B3LYP-D4/C-PCM with no outer waters predicts that aqueous [CoI(H2O)5]⁺ (octahedral, quartet) has a bond length from Co to I of 2.774 Å, a shortest bond length from Co to water of 2.125 Å and a longest bond length from Co to water of 2.159 Å.